gold [#225], As substituting for Au at the unstable stacking fault for 1/6[11-2] slip on (111)
functional: RPBE on r²SCAN geometries
remark: not checked against measurements
segregation energy (on the site nearest the fault plane, negative if bound): -0.041 eV

aqueous cleavage of the Si-Si bond of SiF-Si at a corner of a ten-atom cage cut from silicon and capped with H, as on a (111) face (a cluster model of silicon) by F⁻, 1 M etchant, 3 more waters treated explicitly, associative channel
functional: ωB97M-V/C-PCM//B3LYP-D4
remark: this method missed its lab check; no saddle was found, so a constrained structure stands in for it
Gibbs energy of the second transition state relative to the separated reactants (Si-Si breaks, 25 °C): 63.1 kJ/mol
Gibbs energy of the third transition state relative to the separated reactants (Si-O forms, 25 °C): 66.4 kJ/mol

SiH4 adsorbed on hydroxylated monoclinic ZrO2(001), with 7.5 bridging OH per nm², coverage 0.93 per nm², intact
functional: r²SCAN+rVV10
shortest nonbonded distance from adsorbate H to surface Zr: 2.82 Å
largest change in Si-H bond length on adsorption: 0.012 Å

the gas-phase dissociation BH(OH2) → BH + H2O
functional: CCSD(T)//ωB97X-D3(BJ)
remark: not checked against measurements; a structure keeps a stray imaginary mode; the neutral has a lower form
bond dissociation energy at 0 K: 0.21 eV

IGZO [#10], point defect Al(Zn), Ga and Zn ordered in rows, charge +1, atom: O with 1 Al at 1.83 Å and 2 Ga at 1.96 to 1.97 Å, 1.8 Å from the defect
functional: r²SCAN ΔSCF
remark: such values missed their lab check
core-level O 1s binding-energy shift (relative to the same site in the perfect crystal): 0.77 eV
core-level O 1s binding-energy shift (relative to the mean over O's sites in the perfect crystal): 1.04 eV
initial-state part of the O 1s shift (relative to the same site in the perfect crystal): 0.59 eV
final-state (screening) part of the O 1s shift (relative to the same site in the perfect crystal): 0.18 eV

reaction C2H6* → 2 CH3* on Si-terminated tetragonal WSi2(112)
functional: rev-vdW-DF2
remark: this method missed its lab check
activation barrier from the adsorbed reactant: 2.10 eV
energy of the transition state relative to the gas-phase reactant: 1.86 eV

LiRhGa2 [Fm-3m]
functional: HSE06
remark: not checked against measurements
Fermi surface area summed over both spins: 37.2 Å⁻²
mean Fermi velocity: 11.2 ×10⁵ m/s
density of states at the Fermi level: 0.288 states/(eV atom)

PdSn4 [Ccce], r2SCAN structure, axes c < a < b
functional: HSE06 + Boltzmann transport with a constant relaxation time
remark: the same calculation in r2SCAN missed its lab check on Hall coefficients for a constant mean free path; the mean Hall coefficient's sign depends on the scattering that is assumed
ordinary weak-field Hall coefficient at 295 K (negative if electron-like) (field along a): 1.83 ×10⁻¹⁰ m³/C
ordinary weak-field Hall coefficient at 295 K (negative if electron-like) (field along b): 1.46 ×10⁻¹⁰ m³/C
ordinary weak-field Hall coefficient at 295 K (negative if electron-like) (field along c): 1.70 ×10⁻¹⁰ m³/C
ordinary weak-field Hall coefficient at 295 K (negative if electron-like) (averaged over directions): 1.66 ×10⁻¹⁰ m³/C

the reaction CH3CO* + O* → CH2CO* + OH* on W(110)
functional: harmonic transition-state theory on RPBE//rev-vdW-DF2
log10 of the forward rate constant in s⁻¹ (200 °C, per site at unit coverages): -3.5
log10 of the forward rate constant in s⁻¹ (300 °C, per site at unit coverages): -0.7
log10 of the forward rate constant in s⁻¹ (400 °C, per site at unit coverages): 1.2
log10 of the backward rate constant in s⁻¹ (300 °C, per site at unit coverages): 9.7

gas-phase dissociation GeMeI2 → GeI2 + CH3
functional: CCSD(T)//ωB97X-D3(BJ)
remark: not checked against measurements
bond dissociation energy at 0 K: 1.42 eV

e + SiF(OH)2 → OH + SiF(OH)+ + 2e (dissociative ionization, gas phase)
functional: PBE0-D3(BJ)//ωB97X-D3(BJ)
remark: not checked against measurements
thermochemical threshold energy at 0 K: 13.17 eV

bare (101) surface of anatase TiO2, O atom (in MoO2; bonded to Mo, and to Ti of the surface) of the adsorbed product of the step MoO2Cl* → MoO2* + Cl* (earlier: MoO2Cl2 dissociates at its bond to Cl), at a coverage of 0.86/nm²
functional: r²SCAN ΔSCF on r²SCAN+rVV10 geometries
remark: not checked against measurements; the product may have lower forms
core-level O 1s binding-energy shift (relative to O bonded to Mo in gaseous MoO2Cl2): -2.55 eV
initial-state part of the O 1s shift (relative to O bonded to Mo in gaseous MoO2Cl2): -0.96 eV
final-state (screening) part of the O 1s shift (relative to O bonded to Mo in gaseous MoO2Cl2): -1.59 eV

tetragonal P42/nmc HfO2 (100) film sandwiched between W(110) electrodes under short-circuit conditions, 8 cation planes thick, clamped to the polar phase's lattice, pseudocubic indices, fourfold axis in the plane along the polar phase's long axis, bcc W strained to fit the film, abrupt single-domain model
functional: PBEsol on r²SCAN+rVV10 geometries
remark: not checked against measurements
energy relative to the same capacitor with a polar film: 79 meV per formula unit
part of the energy relative to the polar capacitor that comes from the two interfaces and the field: -0.03 J/m²

amorphous SiO2 with 4.1 OH/nm², band of the antisymmetric Mo-Cl stretch of Cl bonded to Mo (mixed with the skeletal bend at Mo bonded to four Cl and two O; skeletal bend at Si bonded to four O; 2 modes per cell) at the reacting site before the step O-H* + O-MoCl4* → (O)2MoCl3* + HCl (earlier: MoCl5 binds at O-H and loses Cl as HCl), in-plane cell area of 1.5 nm²
functional: r²SCAN+rVV10
remark: not checked against measurements; one small patch, and a learned potential made the glass; less sure, as it couples to atoms that were held
infrared intensity (per cell, field normal to the surface): 6.7 km/mol

the reaction Ni(CH2CHCH2)* → Ni(CH2CHCH)* + H* on Ni/Si-terminated NiSi(111)
functional: r²SCAN+rVV10//rev-vdW-DF2
remark: the same calculation in rev-vdW-DF2 missed its lab check; the barrier may be too low, as DFT didn't follow the whole path
activation barrier from the adsorbed reactant: 1.22 eV

tetragonal HfO2 in P42/nmc with Y at 6.25% of the cation sites, compensating O vacancies at 1.56% and non-compensating O vacancies at 1.56% of the O sites, σ = 0, single SQS configuration, Hf30Y2O62
functional: HSE06
remark: not checked against measurements; the tetragonal cell is distorted, and is tetragonal only on average
calculated band gap (counting any defect levels): 2.43 eV

(0001) surface of β-Si3N4 terminated by OH (6.0 nm⁻²) and NH (6.0 nm⁻²), etch step (*N)2SiF2 + H2O(g) → (*N)SiF2(OH) + *NH (H2O breaking the Si-N back bond; once the site has reacted with 1 HF; the site also has a dative bond to *NH2), simulation cell of 1.50 nm²
functional: transition-state theory on r²SCAN+rVV10
remark: this method missed its lab check on barriers; the surface is metastable, as it has a lower form
log10 of the rate of crossing the barrier in s⁻¹ (from the gas at 1 Torr, per free site, 250 °C): -0.2
log10 of the rate of crossing the barrier in s⁻¹ (from the gas at 1 Torr, per free site, 600 °C): 0.5
log10 of the rate constant of crossing the barrier in s⁻¹ (from the adsorbed state, 25 °C): -3.7
log10 of the rate constant of crossing the barrier in s⁻¹ (from the adsorbed state, 250 °C): 3.0
log10 of the rate constant of crossing the barrier in s⁻¹ (from the adsorbed state, 600 °C): 6.6

SiC [F-43m], interstitial Cu at the coherent twin boundary on (111), a rotation twin, charge +1
functional: r2SCAN
remark: not checked against measurements
segregation energy (on the lowest site in the fault, negative if bound, from the side of the polar fault on which the guest's energy is lower): 0.123 eV
segregation energy (on the lowest site near the fault, negative if bound, from the side of the polar fault on which the guest's energy is lower): 0.025 eV

Ir [Fm-3m], Nb on Ir's site at the intrinsic stacking fault on (111)
functional: RPBE on r²SCAN geometries
remark: not checked against measurements
segregation energy (on the site nearest the fault plane, negative if bound): -0.300 eV

YPdSn [#62], relaxed using the r2SCAN functional, b the shortest axis and c the longest
functional: PBEsol + Boltzmann transport with a constant mean free path
remark: not checked against measurements
transverse orbital magnetoresistance Δρ/ρ (averaged over three axes, with field times mean free path at 100 T nm): 2.4 %
transverse orbital magnetoresistance Δρ/ρ (averaged over three axes, with field times mean free path at 1000 T nm): 49 %
longitudinal orbital magnetoresistance Δρ/ρ (averaged over three axes, with field times mean free path at 100 T nm): 1.4 %
longitudinal orbital magnetoresistance Δρ/ρ (averaged over three axes, with field times mean free path at 1000 T nm): 26 %

hcp Ru bicrystal boundary of symmetric tilt type, GB plane (20-23), tilt axis [1-210]
functional: LAK + Landauer transport
remark: the same calculation in r2SCAN missed its lab check
specific resistance: 0.500 fΩ m²
mean electron reflection probability: 46.1 %
Landauer conductance per area: 0.9219 ×10¹⁵ S/m²

the gas-phase reaction Rh(MeCp)(chd) → Rh(chd) + MeCp, chd: 1,3-cyclohexadiene
functional: r²SCAN-D4//PBE0-D3(BJ)
remark: not checked against measurements; a structure keeps a stray imaginary mode
bond dissociation enthalpy at 298 K: 436.6 kJ/mol

H-passivated Si(111) surface with one H per top-layer Si, ordered monolayer of the alkene C6H12 (Si-H* + R-CH=CH2 → Si-CH2CH2R*, R = butyl), 2-molecule cell, 3.13 molecules/nm²
functional: optB88-vdW on rev-vdW-DF2 geometries
remark: not checked against measurements
reaction energy per molecule (from the uncoated surface and the gas, negative if favourable): -1.76 eV

4H-SiC (P63mc) with Ge on 2.78% of the Si sites (1.3×10²¹ cm⁻³), periodic array of neutral dopants, site beside 4 C (hexagonal), at the undoped r2SCAN lattice, site symmetry 3m, no spin-orbit coupling
functional: HSE06 on r²SCAN geometries
remark: not checked against measurements; another form is close in energy, and other methods may prefer it
band velocity relative to the undoped band's (corrected for the array's band folding, conduction band, at the level that one electron per dopant would reach): 1
spectral weight kept by the unfolded band (conduction band, at the level that one electron per dopant would reach): 98 %
share of the band on Ge (conduction band, at the level that one electron per dopant would reach): 1.5 %
share of the band on the replaced atom before doping (conduction band, at the level that one electron per dopant would reach): 1.9 %

o-hafnium oxide [#29], point defect Mn(Hf)
functional: HSE06
remark: this charge state isn't settled
distance from the Mn atom to its nearest neighbour, O (charge +3): 1.86 Å
displacement of the Mn atom from the lattice site (charge +3): 0.37 Å
distance from the Mn atom to its nearest neighbour, O (charge +1): 1.87 Å
displacement of the Mn atom from the lattice site (charge +1): 0.39 Å
distance from the Mn atom to its nearest neighbour, O (charge 0): 1.86 Å
displacement of the Mn atom from the lattice site (charge 0): 0.31 Å

hydrolysis of the Si–Cl bond in Si(SiH3)3–Cl (a cluster model of halogen-etched silicon) in aqueous solution, in neat water with 3 additional explicit waters, associative route
functional: B3LYP-D4/C-PCM
remark: this method missed its lab check
Gibbs energy rise at 25 °C (between the two points that set ωB97M-V's barrier): 37.2 kJ/mol

dissociative electron ionisation of an isolated ScS molecule into Sc⁺, neutral S and 2 outgoing electrons
functional: PBE0-D3(BJ)//ωB97X-D3(BJ)
remark: not checked against measurements
thermochemical threshold energy at 0 K: 11.33 eV

Ge(110) surface with each topmost Ge atom bonded to one H atom, etch step (*Ge)(*GeH)GeF2 + HCl(g) → (*Ge)GeClF2 + *GeH2 (HCl breaking the Ge-Ge chain bond; once the site has reacted with 1 HF), simulation cell of 1.36 nm²
functional: r²SCAN+rVV10
remark: its k-points omit Γ, so the gap may be too wide
calculated gap of the thin slab with its surface states (before the step): 2.05 eV
calculated gap of the thin slab with its surface states (at the transition state): 1.17 eV
calculated gap of the thin slab with its surface states (with the products adsorbed): 1.46 eV

Ti2AlN [#194], interstitial H diffusion
functional: RPBE on rescaled r²SCAN geometries
remark: not checked against measurements
migration barrier for diffusion in three dimensions (without zero-point energy): 2.78 eV
migration barrier for diffusion in three dimensions (with zero-point energy from r2SCAN): 2.86 eV

wurtzite ZnO [P6₃mc], B substituting for Zn, defect charge +1, conc. 1E20 cm-3, w/o free-carrier scattering, directional avg.
functional: PBEsol (partly with r²SCAN force constants) + T-matrix and Boltzmann transport
remark: the same calculation in r2SCAN missed its lab check on dopants that give free carriers
lattice thermal conductivity at 300 K (with only the defect's mass change): 41.3 W/(m K)

dissociative electron attachment to gas-phase VOBr3 yielding Br⁻ and VOBr2
functional: CCSD(T)//ωB97X-D3(BJ)
remark: not checked against measurements; some of this molecule's thresholds have a large triples correction
thermochemical threshold energy at 0 K: -0.39 eV

e + Si(NH2)3 → NH2 + Si(NH2)2+ + 2e (dissociative ionization, gas phase)
functional: CCSD(T)//ωB97X-D3(BJ)
remark: not checked against measurements
thermochemical threshold energy at 0 K: 10.63 eV